Ge5Si11 in Cm, no. 8, neutral Si-site vacancy (V_Si) (site 3 of 11), 32-atom cell / r2SCAN meta-GGA (remark: doubtful: a label or description may not fit the structure that was computed) / mean radial displacement of the defect's first coordination shell (positive outward): -0.573 Å / largest displacement magnitude among host-lattice atoms: 2.000 Å
PdKCsH2 in I4mm, no. 107, neutral antisite K on the Cs sublattice (K_Cs), 25-atom cell / HSE06 hybrid DFT / mean radial displacement of the defect's first coordination shell (positive outward): -0.194 Å / largest displacement magnitude among host-lattice atoms: 0.226 Å
Be12Mo in I4/mmm, neutral Be-on-Mo antisite, 52-atom cell / r2SCAN meta-GGA / mean radial displacement of the defect's first coordination shell (positive outward): 0.022 Å / largest displacement magnitude among host-lattice atoms: 0.044 Å
Zn7AuY2 in P-4m2, no. 115, neutral Y-site vacancy (V_Y), 30-atom cell / r2SCAN meta-GGA / mean radial displacement of the defect's first coordination shell (positive outward): 0.003 Å / largest displacement magnitude among host-lattice atoms: 0.094 Å
Ba6Au2Al in Fmmm, neutral Ba vacancy (9-fold site), 27-atom cell / r2SCAN meta-GGA / mean radial displacement of the defect's first coordination shell (positive outward): -0.043 Å / largest displacement magnitude among host-lattice atoms: 1.170 Å
Tl2ThLi2S4 in C2/m, no. 12, neutral antisite S on the Tl sublattice (S_Tl), 36-atom cell / r2SCAN meta-GGA / mean radial displacement of the defect's first coordination shell (positive outward): 0.105 Å / largest displacement magnitude among host-lattice atoms: 1.211 Å
SnCsSb in C2/m, no. 12, neutral Sn-site vacancy (V_Sn), 36-atom cell / r2SCAN meta-GGA / mean radial displacement of the defect's first coordination shell (positive outward): -0.014 Å / largest displacement magnitude among host-lattice atoms: 0.351 Å
Sc4SeS2 in R-3m, no. 166, neutral Sc-site vacancy (V_Sc) (3-fold site), 28-atom cell / r2SCAN meta-GGA / mean radial displacement of the defect's first coordination shell (positive outward): -0.006 Å / largest displacement magnitude among host-lattice atoms: 0.113 Å
TiMoCu in P4/nmm, neutral Cu-on-Ti antisite, 24-atom cell / r2SCAN meta-GGA (remark: doubtful: the result may have an error that comes from the set-up or the analysis) / mean radial displacement of the defect's first coordination shell (positive outward): -0.021 Å
Zr2FeNi9 in P4/mmm, neutral Zr-on-Ni antisite (site 4 of 4), 48-atom cell / r2SCAN meta-GGA / mean radial displacement of the defect's first coordination shell (positive outward): 0.106 Å / largest displacement magnitude among host-lattice atoms: 0.179 Å
ScFeIrRh in F-43m, neutral Ir-on-Sc antisite, 32-atom cell / r2SCAN meta-GGA / mean radial displacement of the defect's first coordination shell (positive outward): 0.015 Å / largest displacement magnitude among host-lattice atoms: 0.094 Å
AgAu2 in Pnma, no. 62, neutral Au-site vacancy (V_Au) (site 2 of 2), 24-atom cell / r2SCAN meta-GGA / mean radial displacement of the defect's first coordination shell (positive outward): -0.044 Å / largest displacement magnitude among host-lattice atoms: 0.113 Å
Nb3TiC2N2 in I4/mmm, no. 139, neutral antisite C on the N sublattice (C_N), 32-atom cell / r2SCAN meta-GGA / mean radial displacement of the defect's first coordination shell (positive outward): -0.043 Å / largest displacement magnitude among host-lattice atoms: 0.065 Å
Hf4Zr2C3N3 in Pmm2, neutral Hf vacancy (site 4 of 4), 24-atom cell / r2SCAN meta-GGA / mean radial displacement of the defect's first coordination shell (positive outward): 0.134 Å / largest displacement magnitude among host-lattice atoms: 0.159 Å
AlIn7As8 in R3m, no. 160, neutral As-site vacancy (V_As) (site 7 of 8), 48-atom cell / r2SCAN meta-GGA / mean radial displacement of the defect's first coordination shell (positive outward): -0.326 Å / largest displacement magnitude among host-lattice atoms: 0.388 Å
AlGaNi2Co2Ti2 in P-4m2, no. 115, neutral antisite Co on the Ga sublattice (Co_Ga), 32-atom cell / r2SCAN meta-GGA / mean radial displacement of the defect's first coordination shell (positive outward): -0.011 Å / largest displacement magnitude among host-lattice atoms: 0.020 Å
PtFr2H4 in I4/mmm, no. 139, neutral H-site vacancy (V_H), 28-atom cell / r2SCAN meta-GGA / mean radial displacement of the defect's first coordination shell (positive outward): 0.039 Å / largest displacement magnitude among host-lattice atoms: 0.039 Å
Al5Ag7Y in C2, no. 5, neutral antisite Al on the Ag sublattice (Al_Ag) (next to 5 Ag, 5 Al and 2 Y), 26-atom cell / r2SCAN meta-GGA / mean radial displacement of the defect's first coordination shell (positive outward): -0.022 Å / largest displacement magnitude among host-lattice atoms: 0.113 Å
LaCa4Sr2 in P3m1, no. 156, neutral antisite Sr on the La sublattice (Sr_La), 28-atom cell / r2SCAN meta-GGA / mean radial displacement of the defect's first coordination shell (positive outward): 0.030 Å / largest displacement magnitude among host-lattice atoms: 0.064 Å
LiTiP2O7 in P21, neutral O vacancy (site 6 of 7), 44-atom cell / r2SCAN meta-GGA / mean radial displacement of the defect's first coordination shell (positive outward): -0.246 Å / largest displacement magnitude among host-lattice atoms: 0.515 Å
Ag4LaMg2Ca in R-3m, no. 166, neutral La-site vacancy (V_La), 32-atom cell / r2SCAN meta-GGA / mean radial displacement of the defect's first coordination shell (positive outward): -0.599 Å / largest displacement magnitude among host-lattice atoms: 0.659 Å
Co2WTi3 in P4/mmm, no. 123, neutral Ti-site vacancy (V_Ti) (14-fold site), 24-atom cell / r2SCAN meta-GGA / mean radial displacement of the defect's first coordination shell (positive outward): -0.015 Å / largest displacement magnitude among host-lattice atoms: 0.217 Å
Hf3ScN2 in P-3m1, no. 164, neutral N-site vacancy (V_N) (next to 4 Hf and 2 Sc), 36-atom cell / r2SCAN meta-GGA / mean radial displacement of the defect's first coordination shell (positive outward): 0.049 Å / largest displacement magnitude among host-lattice atoms: 0.082 Å
AlIn3As2Sb2 in P1, no. 1, neutral Al-site vacancy (V_Al), 32-atom cell / r2SCAN meta-GGA / mean radial displacement of the defect's first coordination shell (positive outward): -0.149 Å / largest displacement magnitude among host-lattice atoms: 0.358 Å